Simulation summary

an O vacancy holding one H in amorphous In-Sn-Zn oxide (In:Sn:Zn = 1:1:1), 12 sampled sites that can trap electrons, Fermi level at the conduction band minimum by HISS (remark: a learned potential made the glass; not checked against measurements) -> sites stable in the +1 charge state, as a share of all sites 92 %, sites stable in the -1 charge state, as a share of all sites 8 %
interstitial H in non-crystalline In-Sn oxide of metal ratio In:Sn = 1:1, over 12 sampled electron-trap-capable sites, E_C − E_F = 0 eV by HISS (remark: a learned potential made the glass; not checked against measurements) -> sites stable in the +1 charge state, as a share of all sites 92 %, sites stable in the -1 charge state, as a share of all sites 8 %